According to WC, Ga2Co2Fe2NbTa [P-4m2] (remark: doubtful: it includes the strain energy of another functional's geometry) has an energy of mixing from NbFeCoGa and TaFeCoGa in the F-43m structure of -0.097 meV/atom.